Simulation summary

Q: What does HSE06 on r²SCAN geometries give for an In atom (bonded to 6 O at 2.15 to 2.31 Å) in a-InGaZnO₄ (cooling rate 3 K/ps) (defect-free, melt-quenched sample 1) (remark: such values missed their lab check, which had only other elements; a learned potential made the glass; the sign means little, as η is near 1)?
A: The ¹¹⁵In C_Q is -193 MHz.